Simulation summary

compound & space group & system & method & remark & result \\
\hline
M'-LuTaO4 & No. 13 & +1% (100) biaxial strain & BEEF-vdW & - & hole mass (harmonic mean over directions) 2.255 m_e \\
SrGeBr6 & No. 166 & - & SOGGA & - & hole mass (harmonic mean over directions) 2.125 m_e; elastic constant C11 6.49 GPa; elastic constant C12 2.80 GPa; elastic constant C13 7.92 GPa; elastic constant C33 49.60 GPa \\
C18H16O4S2 & P21/c & - & HSE06+D3 & doubtful & hole mass (harmonic mean over directions) 4.397 m_e \\
C6H2F4O2 & No. 14 & +3% (010) biaxial strain & DFT-LDA & doubtful & hole mass (harmonic mean over directions) 7.676 m_e \\
In4AlP4As & No. 160 & +2% equibiaxial strain in (11-20), other strain components zero & r2SCAN meta-GGA & - & hole mass (harmonic mean over directions) 0.178 m_e; energy relative to the unstrained cell 10.03 meV/atom; mean in-plane stress, positive in tension 3.084 GPa \\
Ga2Al3AsSb4 & No. 8 & - & HLE17 & - & hole mass (harmonic mean over directions) 0.135 m_e \\
PbZrSe3 & No. 62 & - & DFT (PBEsol) & - & hole mass (harmonic mean over directions) 0.635 m_e \\
Sr2HfTiO6 & No. 87 & strained +4.5% in shear between [001] and [110] & SG4 & doubtful & hole mass (harmonic mean over directions) 1.750 m_e \\
SrLa2PbO6 & No. 148 & - & DFT (PBEsol) & - & hole mass (harmonic mean over directions) 1.137 m_e; shear modulus (Hill average) 42.13 GPa; Young's modulus (Hill average) 108.1 GPa; elastic constant C11 184.2 GPa; elastic constant C12 84.77 GPa \\
Cs3NbO4 & No. 44 & +1.5% (001) biaxial strain & HSE06 hybrid DFT & doubtful & hole mass (harmonic mean over directions) 5.527 m_e \\
Zn6SnS3Se4 & No. 8 & - & DFT-LDA & - & hole mass (harmonic mean over directions) 0.659 m_e \\
Cu2ZnCdGa2S6 & P1 & -1.2% biaxial strain in the (001) plane & r2SCAN+D3(BJ) & - & hole mass (harmonic mean over directions) 0.511 m_e; energy relative to the unstrained cell 2.817 meV/atom; mean in-plane stress, positive in tension -1.951 GPa \\
KLiCrO4 & No. 82 & -1% (001) biaxial strain & vdW-DF-C09 & - & hole mass (harmonic mean over directions) 5.385 m_e \\
Al3B2As5 & No. 119 & - & DFT (PBEsol) & - & hole mass (harmonic mean over directions) 0.256 m_e \\
Cs2H2Te & C2/c & - & r2SCAN meta-GGA & doubtful & hole mass (harmonic mean over directions) 2.412 m_e \\
TiRuAl2 & No. 216 & - & DFT (PBEsol) & - & hole mass (harmonic mean over directions) 0.611 m_e \\
CoAsO4 & No. 12 & - & r2SCAN meta-GGA & doubtful & hole mass (harmonic mean over directions) 3.773 m_e \\
SnAsSe & No. 52 & - & DFT-LDA & - & hole mass (harmonic mean over directions) 0.576 m_e \\
LaInTeSe & No. 160 & - & DFT (PBEsol) & - & hole mass (harmonic mean over directions) 0.231 m_e \\
Cs6OSe2 & P-3m1 & at 0.5 GPa & DFT-LDA & doubtful & hole mass (harmonic mean over directions) 1.000 m_e \\
Ti2N2O & P-3m1 & - & TM & - & hole mass (harmonic mean over directions) 0.253 m_e \\
zircon-type LuVO4 & No. 141 & - & HLE16 & doubtful & hole mass (harmonic mean over directions) 5.319 m_e \\
K2TiWN4 & No. 82 & - & DFT (PBEsol) & - & hole mass (harmonic mean over directions) 0.869 m_e; shear modulus (Hill average) 27.73 GPa; Young's modulus (Hill average) 71.87 GPa; elastic constant C11 117.3 GPa; elastic constant C12 24.83 GPa \\
SbTlF6 & No. 148 & - & HSE06 hybrid DFT & doubtful & hole mass (harmonic mean over directions) 6.927 m_e \\
HfPt2Se5Te & No. 8 & - & r2SCAN+rVV10 & - & hole mass (harmonic mean over directions) 0.706 m_e \\
K2NiF4-type Ca2GeO4 & - & +1.5% (100) biaxial strain & WC & - & hole mass (harmonic mean over directions) 1.272 m_e \\
Mg2Cd2ZnSe5 & No. 8 & - & r2SCAN meta-GGA & - & hole mass (harmonic mean over directions) 0.415 m_e \\
CdBi2S4 & No. 166 & - & vdW-DF-C09 & - & hole mass (harmonic mean over directions) 1.562 m_e \\
BaFCl & P4/nmm & - & DFT (PBEsol) & - & hole mass (harmonic mean over directions) 1.480 m_e \\
Ba2Lu2Se5 & No. 46 & - & DFT (PBEsol) & - & hole mass (harmonic mean over directions) 0.391 m_e \\
Al5PSb4 & R3m & +1.5% biaxial strain in the (0001) plane & r2SCAN meta-GGA & - & hole mass (harmonic mean over directions) 0.222 m_e; energy relative to the unstrained cell 4.931 meV/atom; mean in-plane stress, positive in tension 1.863 GPa \\
Sr2ScNbO6 & No. 225 & - & r2SCAN meta-GGA & doubtful & hole mass (harmonic mean over directions) 1.303 m_e \\